Relaxed structures from a DFT study of these cases:
- an N vacancy with added H near the interface of Si3N4 on the polar faces of GaN
- an N vacancy near the interface of Si3N4 on the polar faces of GaN

They can include metastable forms and reference structures, such as a clean host or a free molecule. Learned potentials proposed many of the starting structures, and made any amorphous part.

A periodic cell (Ga75H22N145Si50, charge +1, net moment 1 μB), relaxed in r2SCAN:
292
Lattice="11.4786 0 0 -0.4415 11.4701 0 -0.2932 -0.2245 23.9293" pbc="T T T"
H 7.259 10.374 0.021
N 10.174 1.249 0.45
Ga 4.772 6.347 0.499
N 0.06 6.641 0.549
N 9.192 4.416 0.682
N 6.165 4.972 0.696
N 5.302 8.17 0.737
N 1.702 0.45 0.846
N 6.991 1.999 0.805
N 3.852 2.727 0.84
N 0.795 3.593 0.844
N 10.559 9.651 0.78
N 4.315 11.089 0.802
N 3.111 5.83 0.945
N 8.318 7.369 0.914
N 2.203 8.88 0.867
N 7.429 10.436 1.013
Ga 8.746 2.513 1.259
Ga 10.151 7.856 1.342
Ga 9.252 10.992 1.317
Ga 0.419 1.698 1.366
Ga 5.689 3.198 1.432
Ga 10.962 4.887 1.422
Ga 1.786 7.072 1.395
Ga 0.855 10.204 1.398
Ga 6.534 0.303 1.458
Ga 3.386 0.907 1.473
Ga 2.621 4.099 1.477
Ga 7.854 5.58 1.451
Ga 7.026 8.637 1.546
Ga 3.953 9.344 1.554
H 4.744 6.636 2.698
N 0.366 1.761 3.338
N 8.794 2.525 3.273
N 10.961 4.847 3.341
N 10.117 7.866 3.301
N 9.246 10.967 3.289
N 6.532 0.23 3.407
N 3.482 0.966 3.42
N 5.644 3.313 3.382
N 2.576 4.036 3.409
N 7.857 5.574 3.369
N 1.689 7.099 3.358
N 7.037 8.652 3.433
N 0.833 10.136 3.367
N 3.954 9.356 3.477
N 4.804 6.45 3.694
Ga 1.685 0.465 4.002
Ga 10.099 1.263 3.997
Ga 7.007 2.029 3.971
Ga 3.897 2.755 4.048
Ga 0.799 3.526 4.005
Ga 9.201 4.288 3.986
Ga -0.064 6.616 4.024
Ga 8.364 7.358 4.001
Ga 2.132 8.871 4.038
Ga 10.541 9.665 3.978
Ga 7.483 10.475 3.99
Ga 6.108 5.062 4.064
Ga 2.975 5.823 4.057
Ga 4.35 11.176 4.082
Ga 5.346 8.247 4.363
N 6.976 2.019 5.936
N 9.179 4.294 5.933
N 8.334 7.356 5.939
N 10.519 9.66 5.934
N 7.474 10.479 5.939
N 1.679 0.462 5.968
N 10.084 1.248 5.955
N 3.886 2.733 5.992
N 0.781 3.511 5.955
N 6.056 5.104 5.998
N 2.938 5.769 5.988
N -0.1 6.587 5.964
N 2.09 8.863 5.975
N 4.336 11.099 6.022
Ga 6.983 8.672 6.473
Ga 6.545 0.223 6.602
Ga 3.441 0.942 6.639
Ga 0.366 1.737 6.635
Ga 8.743 2.506 6.591
Ga 5.644 3.276 6.615
Ga 2.539 3.99 6.635
Ga 10.951 4.792 6.597
Ga 7.853 5.579 6.577
Ga 1.664 7.081 6.623
Ga 10.085 7.895 6.607
Ga 3.866 9.271 6.639
Ga 0.792 10.161 6.634
Ga 9.222 10.937 6.615
Ga 4.661 6.352 6.661
N 6.948 8.624 8.44
N 8.742 2.5 8.54
N 10.973 4.789 8.546
N 7.859 5.569 8.506
N 10.085 7.91 8.55
N 6.531 0.199 8.557
N 3.431 0.963 8.586
N 0.372 1.724 8.604
N 5.648 3.238 8.556
N 2.554 4.008 8.582
N 4.759 6.276 8.592
N 1.689 7.087 8.555
N 3.876 9.351 8.566
N 0.802 10.149 8.6
N 9.199 10.91 8.569
Ga 9.186 4.304 9.136
Ga 8.302 7.365 9.102
Ga 10.067 1.229 9.203
Ga 6.979 1.98 9.195
Ga 3.881 2.745 9.236
Ga 6.115 5.012 9.175
Ga 2.976 5.791 9.228
Ga -0.085 6.6 9.151
Ga 5.215 8.076 9.153
Ga 2.11 8.855 9.241
Ga 7.421 10.391 9.165
Ga 4.306 11.141 9.18
Ga 1.692 0.442 9.298
Ga 0.808 3.509 9.261
Ga 10.528 9.682 9.293
N 8.324 7.381 11.02
N 10.048 1.241 11.139
N 9.183 4.339 11.056
N 6.13 4.98 11.12
N -0.078 6.633 11.066
N 5.236 8.044 11.083
N 7.415 10.385 11.136
N 4.264 11.088 11.114
N 6.981 1.956 11.159
N 3.884 2.752 11.185
N 2.987 5.796 11.164
N 2.133 8.829 11.19
N 1.706 0.425 11.279
N 0.811 3.522 11.253
N 10.541 9.741 11.319
Ga 6.467 0.147 11.712
Ga 8.759 2.563 11.704
Ga 10.945 4.865 11.662
Ga 7.859 5.625 11.718
Ga 4.783 6.246 11.713
Ga 10.073 7.896 11.732
Ga 6.986 8.587 11.71
Ga 5.658 3.212 11.786
Ga 1.658 7.047 11.827
Ga 3.921 9.279 11.76
Ga 3.481 0.958 11.873
Ga 0.333 1.706 11.865
Ga 2.589 4.045 11.938
Ga 9.11 10.996 11.864
Ga 0.916 10.1 12.02
H 0.185 1.506 13.4
N 6.099 -0.028 13.543
H 3.775 1.111 13.455
N 8.934 2.944 13.556
N 10.784 5.194 13.592
N 8.075 5.772 13.633
N 5.007 6.092 13.607
N 9.991 7.815 13.63
N 6.979 8.277 13.597
N 1.396 7.115 13.747
N 4.054 8.67 13.749
N 2.95 4.26 13.807
N 9.02 -0.021 13.927
N 5.576 3.12 13.868
H -0.022 4.529 14.008
N 1.562 9.803 13.963
H 6.548 3.364 14.091
Si 9.14 4.566 14.086
H 4.258 9.608 14.131
Si 8.397 7.413 14.152
Si 5.492 7.599 14.199
Si -0.224 6.829 14.266
H 0.442 2.65 14.449
Si 4.557 4.634 14.359
Si 2.379 8.323 14.486
H 9.32 10.951 14.472
Si 5.587 1.305 14.567
Si 6.955 11.152 14.615
Si 8.826 1.7 14.71
N 0.547 3.387 15.152
N 7.246 1.351 15.276
Si 2.172 3.886 15.271
Si 0.889 10.585 15.254
N 1.513 0.793 15.505
N 10.665 10.629 15.682
N 9.199 4.32 15.753
N 4.649 0.432 15.902
N 10.087 1.824 15.912
N 3.363 2.718 15.855
N 5.693 7.63 15.911
N 8.47 7.845 15.861
N 6.588 10.153 15.928
N -0.383 6.78 16.018
N 4.715 4.809 16.092
Si 10.609 3.448 16.17
N 2.802 8.026 16.176
Si -0.11 0.792 16.28
Si 3.015 1.154 16.279
H 9.046 5.112 16.364
N 1.958 5.235 16.404
Si 7.038 8.569 16.446
Si 9.81 7.576 16.898
Si 4.374 7.91 16.903
N 1.29 10.019 16.899
Si 5.269 10.841 16.913
Si 4.54 3.316 16.98
H 6.42 2.031 17.056
Si 3.454 5.37 17.204
Si 0.506 5.739 17.151
Si -0.363 10.186 17.301
N 4.251 9.557 17.538
N 11.077 4.194 17.612
Si 2.512 9.155 17.602
N 5.696 2.33 17.717
H 6.812 6.04 17.841
N 2.59 1.326 17.93
N 10.309 8.902 17.947
N -0.147 0.303 18.007
N 9.407 6.426 18.091
N 4.07 6.676 18.104
N 6.859 0.092 18.172
N 3.508 3.98 18.209
N 7.091 8.745 18.161
H 2.036 0.588 18.338
H 8.775 2.116 18.607
N 0.617 6.726 18.595
Si 7.936 5.982 18.788
Si 2.67 2.707 18.933
Si 7.378 10.338 18.886
Si 10.072 3.867 19.045
Si 5.922 1.24 19.141
N 9.644 2.188 19.132
N 8.361 4.407 19.306
N 2.115 8.835 19.342
Si 10.365 0.668 19.423
Si 10.575 6.495 19.373
N 8.983 10.653 19.517
Si 10.118 9.28 19.648
Si 6.512 8.103 19.726
Si 4.28 6.261 19.819
Si 1.616 7.253 19.942
N 4.985 -0.092 19.964
N 1.301 3.01 19.969
N 3.807 2.271 20.124
N 10.93 4.958 20.082
N 5.441 4.884 20.188
N 2.578 5.845 20.284
N 7.511 6.838 20.255
N 9.914 7.754 20.324
N 4.904 7.897 20.286
N 6.645 9.734 20.328
N 6.405 2.447 20.354
Si 7.128 4.004 20.392
N 2.147 0.298 20.523
Si 1.129 4.638 20.609
N -0.024 9.873 20.609
Si 1.72 10.043 20.592
Si 4.901 3.336 20.728
Si 3.781 0.714 20.802
Si 4.785 9.713 20.809
N 10.994 0.925 21.144
Si 1.136 1.582 21.058
H -0.383 10.687 21.123
Si 8.71 7.357 21.471
H 0.181 8.226 21.526
N 0.723 7.362 21.569
N 3.142 9.849 21.692
Si 7.273 10.072 21.923
N 7.409 4.277 22.135
N 8.374 0.267 22.165
N 0.8 4.827 22.327
N 8.212 8.722 22.332
N 4.541 3.582 22.402
N 9.569 6.019 22.371
N 5.534 10.109 22.424
H 7.573 0.804 22.518
N 4.085 0.909 22.483
Si 9.818 1.25 22.505
N 1.69 2.291 22.542
N 10.149 3.03 22.529
H 5.361 6.022 22.608
Si -0.139 6.237 22.651
Si 9.011 4.391 22.834
Si 5.865 4.584 22.888
Si 3.433 2.371 23.049
Si 0.405 3.352 23.05
Si 4.052 10.802 22.973
H 5.129 8.341 23.721
H 10.204 9.415 23.687
H 7.979 7.313 23.833
H 1.984 8.668 23.774

A periodic cell (Ga75H22N145Si50, charge +1, net moment 1 μB), relaxed in r2SCAN:
292
Lattice="11.4786 0 0 -0.4415 11.4701 0 -0.2932 -0.2245 23.9293" pbc="T T T"
H 7.256 10.331 0.021
N 10.162 1.252 0.442
N 0.038 6.646 0.547
N 9.184 4.426 0.69
N 1.685 0.447 0.843
N 6.993 2.003 0.801
N 3.839 2.737 0.837
N 0.763 3.584 0.836
N 6.126 5.015 0.775
N 2.179 8.875 0.843
N 10.549 9.652 0.782
N 4.307 11.112 0.788
N 3.072 5.802 0.908
N 8.307 7.376 0.93
N 5.271 8.105 0.91
N 7.426 10.433 1.011
Ga 8.744 2.523 1.241
Ga 10.14 7.857 1.339
Ga 9.246 10.995 1.305
Ga 6.537 0.306 1.428
Ga 3.371 0.929 1.438
Ga 0.403 1.698 1.351
Ga 5.687 3.204 1.404
Ga 10.951 4.892 1.415
Ga 4.763 6.298 1.439
Ga 1.781 7.049 1.367
Ga 0.848 10.199 1.385
Ga 2.58 4.1 1.458
Ga 7.846 5.58 1.458
Ga 7.009 8.644 1.545
Ga 3.925 9.364 1.496
N 0.359 1.757 3.332
N 8.802 2.53 3.265
N 10.962 4.849 3.338
N 10.106 7.869 3.308
N 9.239 10.96 3.29
N 6.546 0.238 3.386
N 3.47 0.986 3.39
N 5.648 3.306 3.373
N 2.561 4.022 3.4
N 7.864 5.576 3.386
N 1.685 7.108 3.355
N 3.919 9.406 3.436
N 0.831 10.137 3.368
N 4.81 6.394 3.453
N 7.021 8.655 3.461
Ga 7.018 2.042 3.942
Ga 1.685 0.47 3.977
Ga 10.096 1.261 3.983
Ga 3.894 2.77 4.02
Ga 0.795 3.523 3.992
Ga 9.205 4.291 3.979
Ga 6.093 5.071 4.033
Ga 3.005 5.82 3.979
Ga -0.063 6.616 4.006
Ga 8.357 7.356 4.005
Ga 2.127 8.87 4.022
Ga 10.543 9.664 3.973
Ga 7.477 10.478 3.983
Ga 4.352 11.216 4.002
Ga 5.263 8.169 4.086
N 10.087 1.237 5.949
N 7.018 2.047 5.917
N 9.187 4.303 5.933
N 2.93 5.744 5.94
N 10.564 9.652 5.937
N 7.484 10.472 5.939
N 4.395 11.4 5.938
N 1.696 0.458 5.956
N 3.891 2.792 5.973
N 0.77 3.496 5.95
N 6.077 5.082 5.981
N -0.12 6.578 5.955
N 8.305 7.374 5.951
N 2.173 8.823 5.968
H 4.11 10.527 6.364
Ga 7.016 8.703 6.539
Ga 6.63 0.284 6.602
Ga 3.405 1.057 6.633
Ga 0.365 1.721 6.626
Ga 8.771 2.519 6.588
Ga 5.665 3.262 6.601
Ga 2.519 3.992 6.616
Ga 10.951 4.782 6.596
Ga 7.86 5.577 6.578
Ga 1.638 7.034 6.596
Ga 10.088 7.897 6.606
Ga 0.866 10.142 6.627
Ga 9.257 10.926 6.612
Ga 4.663 6.182 6.685
Ga 3.982 8.579 6.666
N 6.558 0.183 8.543
N 8.758 2.488 8.539
N 5.666 3.215 8.546
N 10.988 4.777 8.545
N 7.874 5.554 8.508
N 1.708 7.062 8.535
N 10.104 7.897 8.549
N 6.978 8.609 8.479
N 3.927 9.286 8.49
N 3.449 0.948 8.569
N 0.387 1.708 8.595
N 2.564 3.989 8.57
N 4.781 6.224 8.619
N 0.834 10.127 8.588
N 9.22 10.895 8.566
Ga 9.204 4.29 9.14
Ga 8.332 7.341 9.118
Ga 4.327 11.103 9.128
Ga 10.084 1.216 9.204
Ga 6.996 1.967 9.2
Ga 3.898 2.733 9.235
Ga 6.144 4.975 9.198
Ga 2.984 5.764 9.239
Ga -0.067 6.586 9.151
Ga 5.255 8.032 9.187
Ga 2.141 8.834 9.218
Ga 7.447 10.385 9.183
Ga 1.707 0.425 9.287
Ga 0.82 3.492 9.258
Ga 10.555 9.669 9.29
N 8.34 7.368 11.029
N 10.061 1.23 11.138
N 9.197 4.331 11.058
N 6.147 4.96 11.136
N -0.062 6.622 11.064
N 5.253 8.023 11.097
N 7.43 10.377 11.145
N 4.281 11.062 11.071
N 6.993 1.944 11.158
N 3.897 2.739 11.18
N 0.823 3.51 11.249
N 2.997 5.782 11.168
N 2.154 8.815 11.17
N 1.715 0.41 11.256
N 10.557 9.73 11.313
Ga 6.471 0.137 11.708
Ga 8.774 2.554 11.707
Ga 10.96 4.854 11.669
Ga 7.874 5.614 11.732
Ga 4.795 6.225 11.724
Ga 10.09 7.887 11.737
Ga 7.005 8.576 11.719
Ga 5.667 3.193 11.799
Ga 1.672 7.038 11.83
Ga 3.935 9.266 11.76
Ga 3.49 0.935 11.853
Ga 0.351 1.692 11.862
Ga 2.599 4.028 11.946
Ga 9.127 10.988 11.875
Ga 0.933 10.089 12.013
H 3.732 1.069 13.427
H 0.212 1.494 13.397
N 6.104 -0.013 13.541
N 8.946 2.943 13.555
N 10.795 5.192 13.595
N 8.085 5.771 13.641
N 5.016 6.091 13.613
N 9.998 7.814 13.631
N 6.987 8.276 13.6
N 1.402 7.12 13.745
N 4.062 8.673 13.743
N 2.953 4.265 13.809
N 9.032 -0.024 13.926
N 5.58 3.116 13.875
H -0.014 4.529 14.018
N 1.568 9.806 13.955
H 6.552 3.367 14.095
Si 9.151 4.564 14.092
H 4.266 9.609 14.129
Si 8.405 7.414 14.16
Si 5.499 7.6 14.204
Si -0.217 6.831 14.273
Si 4.558 4.637 14.37
H 0.451 2.65 14.464
Si 2.385 8.328 14.487
H 9.33 10.95 14.48
Si 5.614 1.315 14.588
Si 6.965 11.153 14.613
Si 8.843 1.7 14.713
N 0.552 3.393 15.16
N 7.266 1.353 15.278
Si 2.176 3.897 15.28
Si 0.898 10.592 15.251
N 1.527 0.799 15.505
N 10.674 10.638 15.676
N 9.202 4.318 15.758
N 4.663 0.451 15.905
N 10.1 1.827 15.91
N 3.372 2.732 15.857
N 5.697 7.641 15.912
N 8.473 7.853 15.863
N 6.592 10.163 15.928
N -0.385 6.784 16.02
N 4.715 4.825 16.096
Si 10.614 3.452 16.184
N 2.809 8.037 16.172
Si -0.097 0.798 16.283
Si 3.024 1.169 16.285
H 9.04 5.107 16.369
N 1.957 5.25 16.403
Si 7.042 8.58 16.45
Si 9.809 7.58 16.906
Si 4.378 7.922 16.907
N 1.293 10.021 16.893
Si 5.277 10.858 16.923
Si 4.542 3.335 16.991
H 6.43 2.057 17.074
Si 3.452 5.388 17.21
Si 0.504 5.747 17.16
Si -0.359 10.191 17.299
N 4.252 9.572 17.534
N 11.076 4.206 17.621
Si 2.515 9.165 17.606
N 5.701 2.355 17.727
H 6.813 6.042 17.849
N 2.599 1.344 17.934
N 10.307 8.912 17.944
N -0.139 0.31 18.004
N 9.4 6.431 18.096
N 4.067 6.694 18.107
N 6.859 0.115 18.177
N 3.5 3.997 18.206
N 7.09 8.762 18.161
H 2.053 0.603 18.347
H 8.749 2.137 18.646
N 0.609 6.746 18.594
Si 7.93 5.989 18.805
Si 2.673 2.727 18.941
Si 7.378 10.356 18.886
N 9.646 2.202 19.122
Si 10.065 3.884 19.061
Si 5.923 1.27 19.159
N 8.36 4.425 19.349
N 2.111 8.852 19.342
Si 10.366 0.682 19.418
Si 10.57 6.511 19.379
N 8.984 10.669 19.508
Si 10.116 9.296 19.648
Si 6.505 8.123 19.727
Si 4.28 6.277 19.831
Si 1.61 7.269 19.945
N 4.982 -0.065 19.961
N 1.298 3.027 19.968
N 3.81 2.304 20.134
N 10.932 4.977 20.085
N 5.432 4.904 20.175
N 2.569 5.86 20.279
N 7.503 6.862 20.258
N 9.905 7.772 20.325
N 4.897 7.924 20.28
N 6.643 9.753 20.325
N 6.402 2.474 20.379
Si 7.117 4.039 20.445
N 2.146 0.32 20.517
Si 1.131 4.655 20.615
N -0.024 9.89 20.604
Si 1.721 10.065 20.59
Si 3.779 0.743 20.802
Si 4.898 3.37 20.76
Si 4.785 9.736 20.81
N 10.99 0.941 21.138
Si 1.132 1.6 21.057
H -0.385 10.703 21.12
Si 8.698 7.379 21.476
H 0.171 8.24 21.525
N 0.711 7.375 21.568
N 3.141 9.879 21.687
Si 7.265 10.098 21.92
N 8.365 0.293 22.145
N 7.361 4.314 22.186
N 0.783 4.838 22.328
N 8.21 8.752 22.334
N 4.518 3.649 22.42
N 9.551 6.036 22.372
N 5.535 10.15 22.416
H 7.556 0.844 22.458
N 4.08 0.947 22.481
Si 9.804 1.27 22.491
N 1.674 2.307 22.543
N 10.119 3.045 22.523
H 5.488 6.142 22.568
Si -0.157 6.247 22.647
Si 8.969 4.41 22.838
Si 5.782 4.744 22.944
Si 3.429 2.418 23.042
Si 0.38 3.361 23.041
Si 4.054 10.834 22.96
H 10.192 9.411 23.689
H 7.961 7.307 23.847
H 5.007 7.926 23.818
H 1.95 8.651 23.75

A periodic cell (Ga75H22N145Si50), relaxed in r2SCAN:
292
Lattice="11.4786 0 0 -0.4415 11.4701 0 -0.2932 -0.2245 23.9293" pbc="T T T"
N 10.188 1.25 0.441
N 0.057 6.629 0.536
N 9.198 4.403 0.686
N 6.993 2.001 0.808
N 0.779 3.579 0.844
N 6.139 4.994 0.761
N 5.287 8.098 0.814
N 2.189 8.86 0.827
N 10.572 9.65 0.771
N 4.315 11.102 0.786
N 1.709 0.443 0.857
N 3.85 2.719 0.853
N 3.079 5.784 0.859
N 8.362 7.32 0.852
N 7.474 10.523 0.937
Ga 8.746 2.507 1.258
Ga 10.174 7.849 1.316
Ga 7.083 8.681 1.275
Ga 9.297 11.006 1.327
Ga 0.429 1.694 1.369
Ga 5.695 3.2 1.432
Ga 10.96 4.88 1.424
Ga 4.774 6.288 1.391
Ga 1.804 7.033 1.367
Ga 0.873 10.189 1.394
Ga 6.522 0.311 1.453
Ga 3.392 0.907 1.481
Ga 2.601 4.099 1.476
Ga 7.853 5.556 1.451
Ga 3.944 9.341 1.474
N 7.171 8.683 3.18
N 0.38 1.756 3.347
N 8.801 2.511 3.279
N 10.97 4.836 3.345
N 1.711 7.089 3.35
N 10.17 7.857 3.273
N 9.29 10.976 3.287
N 6.529 0.221 3.396
N 3.5 0.941 3.432
N 5.657 3.296 3.394
N 2.588 4.016 3.418
N 7.874 5.55 3.365
N 4.83 6.363 3.366
N 3.942 9.35 3.395
N 0.851 10.126 3.366
Ga 8.412 7.339 3.881
Ga 5.378 8.138 3.903
Ga 7.508 10.485 3.882
Ga 1.698 0.454 4.002
Ga 10.115 1.266 4.007
Ga 7.007 2.019 3.976
Ga 3.908 2.736 4.049
Ga 0.817 3.524 4.009
Ga 9.208 4.276 3.989
Ga 6.09 5.079 4.05
Ga 3.046 5.826 3.999
Ga -0.03 6.602 4.018
Ga 2.151 8.853 4.032
Ga 10.564 9.654 3.973
Ga 4.358 11.124 4.089
Ga 6.78 8.568 5.747
N 6.966 1.998 5.948
N 9.167 4.287 5.941
N 8.315 7.363 5.871
N 10.514 9.652 5.931
N 7.439 10.408 5.888
N 1.68 0.451 5.974
N 10.07 1.221 5.969
N 3.89 2.711 5.998
N 0.782 3.507 5.964
N 6.026 5.144 5.994
N 2.97 5.786 5.956
N -0.116 6.583 5.964
N 2.09 8.857 5.975
N 4.335 11.023 6.034
Ga 7.83 5.595 6.549
Ga 6.533 0.177 6.591
Ga 3.456 0.905 6.633
Ga 0.365 1.725 6.633
Ga 8.732 2.495 6.591
Ga 5.638 3.299 6.602
Ga 2.56 4.007 6.61
Ga 10.944 4.787 6.593
Ga 1.664 7.071 6.599
Ga 10.051 7.893 6.586
Ga 0.798 10.145 6.628
Ga 9.182 10.892 6.6
Ga 4.655 6.509 6.681
Ga 3.904 9.13 6.69
H 7.015 8.772 7.729
N 8.737 2.499 8.545
N 10.967 4.79 8.549
N 7.855 5.579 8.497
N 1.688 7.086 8.549
N 10.074 7.908 8.545
N 6.531 0.192 8.565
N 3.431 0.962 8.589
N 0.371 1.723 8.606
N 5.646 3.246 8.554
N 2.551 4.012 8.571
N 4.753 6.274 8.636
N 3.85 9.365 8.636
N 0.786 10.146 8.604
N 9.183 10.909 8.572
N 6.962 8.643 8.732
Ga 9.178 4.304 9.129
Ga -0.082 6.601 9.142
Ga 10.068 1.231 9.198
Ga 6.968 1.985 9.188
Ga 3.877 2.749 9.224
Ga 0.809 3.511 9.249
Ga 6.106 5.019 9.178
Ga 2.972 5.787 9.23
Ga 8.339 7.328 9.164
Ga 5.149 8.067 9.221
Ga 4.298 11.143 9.201
Ga 1.69 0.439 9.294
Ga 2.091 8.857 9.255
Ga 10.517 9.683 9.292
Ga 7.434 10.464 9.268
N 10.044 1.243 11.142
N 9.176 4.343 11.057
N 6.128 4.983 11.133
N -0.082 6.638 11.065
N 8.329 7.375 11.069
N 5.226 8.049 11.14
N 4.263 11.101 11.141
N 6.975 1.962 11.162
N 3.877 2.757 11.182
N 0.807 3.527 11.25
N 2.977 5.799 11.174
N 2.121 8.83 11.21
N 7.416 10.408 11.211
N 1.699 0.427 11.278
N 10.532 9.745 11.331
Ga 6.454 0.168 11.747
Ga 8.755 2.567 11.704
Ga 10.94 4.869 11.659
Ga 7.852 5.618 11.743
Ga 4.774 6.244 11.729
Ga 6.984 8.591 11.738
Ga 5.649 3.216 11.786
Ga 1.652 7.049 11.838
Ga 10.078 7.9 11.754
Ga 3.907 9.292 11.784
Ga 3.469 0.968 11.883
Ga 0.332 1.712 11.861
Ga 2.584 4.047 11.941
Ga 9.119 11.009 11.905
Ga 0.908 10.106 12.028
H 0.186 1.515 13.399
H 3.733 1.119 13.462
N 6.092 -0.004 13.574
N 8.935 2.946 13.56
N 10.783 5.195 13.595
N 5.001 6.095 13.622
N 9.989 7.816 13.649
N 6.976 8.277 13.62
N 8.071 5.77 13.656
N 2.946 4.262 13.813
N 1.391 7.117 13.76
N 4.046 8.678 13.772
N 5.572 3.125 13.881
N 9.021 -0.01 13.954
H -0.022 4.53 14.007
N 1.556 9.806 13.974
H 6.546 3.376 14.095
Si 9.142 4.566 14.096
Si 8.393 7.412 14.169
Si 5.484 7.603 14.213
H 4.249 9.612 14.162
Si -0.227 6.829 14.28
Si 4.551 4.639 14.371
H 0.442 2.653 14.459
Si 2.372 8.327 14.501
H 9.318 10.963 14.507
Si 5.594 1.327 14.601
Si 6.954 11.169 14.638
Si 8.83 1.711 14.726
N 0.546 3.393 15.159
N 7.253 1.369 15.301
Si 2.171 3.893 15.279
Si 0.889 10.592 15.265
N 1.515 0.799 15.516
N 10.664 10.638 15.69
N 9.2 4.318 15.762
N 4.651 0.448 15.923
N 10.093 1.829 15.921
N 3.365 2.726 15.862
N 5.687 7.638 15.923
N 8.465 7.849 15.874
N 6.584 10.163 15.942
N -0.392 6.777 16.028
N 4.708 4.82 16.101
Si 10.612 3.452 16.184
N 2.795 8.031 16.189
Si -0.107 0.798 16.294
Si 3.015 1.165 16.293
H 9.04 5.108 16.374
N 1.952 5.243 16.407
Si 7.033 8.577 16.454
Si 9.803 7.575 16.911
Si 4.369 7.916 16.917
N 1.286 10.024 16.908
Si 5.267 10.853 16.935
Si 4.536 3.329 16.994
H 6.426 2.055 17.079
Si 3.446 5.381 17.213
Si 0.501 5.742 17.162
Si -0.367 10.19 17.31
N 4.244 9.566 17.544
N 11.075 4.197 17.623
Si 2.505 9.16 17.615
N 5.696 2.352 17.733
H 6.813 6.031 17.842
N 2.587 1.339 17.94
N 10.304 8.905 17.95
N -0.146 0.308 18.015
N 9.399 6.421 18.099
N 4.063 6.684 18.114
N 6.854 0.108 18.185
N 3.494 3.99 18.21
N 7.085 8.755 18.164
H 2.039 0.6 18.353
N 0.61 6.736 18.596
H 8.747 2.126 18.659
Si 7.928 5.976 18.801
Si 2.671 2.718 18.946
Si 7.373 10.348 18.891
N 9.643 2.193 19.135
Si 10.065 3.873 19.062
Si 5.913 1.262 19.162
N 8.357 4.411 19.342
N 2.107 8.841 19.348
Si 10.363 0.673 19.432
Si 10.572 6.498 19.379
N 8.98 10.659 19.51
Si 6.502 8.111 19.728
Si 10.112 9.286 19.653
Si 4.279 6.261 19.834
Si 1.61 7.257 19.949
N 4.975 -0.078 19.959
N 1.3 3.014 19.975
N 3.818 2.288 20.127
N 10.933 4.965 20.083
N 5.434 4.885 20.173
N 2.569 5.847 20.28
N 7.502 6.847 20.253
N 9.908 7.759 20.322
N 4.895 7.907 20.285
N 6.638 9.74 20.325
N 6.406 2.456 20.383
Si 7.12 4.022 20.444
N 2.143 0.309 20.52
Si 1.13 4.642 20.618
N -0.028 9.88 20.61
Si 1.717 10.054 20.596
Si 3.776 0.73 20.805
Si 4.899 3.354 20.765
Si 4.778 9.725 20.81
N 10.993 0.925 21.146
Si 1.133 1.588 21.067
H -0.388 10.695 21.123
Si 8.702 7.361 21.467
H 0.17 8.224 21.526
N 0.714 7.361 21.566
N 3.136 9.867 21.689
Si 7.254 10.067 21.926
N 8.367 0.272 22.145
N 7.373 4.292 22.179
N 0.786 4.822 22.325
N 8.213 8.733 22.32
H 7.55 0.849 22.375
N 4.522 3.629 22.422
N 9.559 6.016 22.36
N 5.526 10.135 22.407
N 4.084 0.934 22.48
Si 9.811 1.256 22.507
N 1.682 2.292 22.549
N 10.132 3.031 22.519
H 5.506 6.111 22.553
Si -0.148 6.23 22.65
Si 8.982 4.387 22.838
Si 5.794 4.716 22.942
Si 4.055 10.823 22.966
Si 3.436 2.399 23.061
Si 0.392 3.349 23.051
H 4.932 7.899 23.723
H 1.944 8.632 23.733
H 10.217 9.426 23.679
H 8.096 7.106 23.765
H 7.124 10.531 23.887
